Calculations on InAuCu2 in F-43m with SCAN yield a V/N of 15.3 Å³ per atom.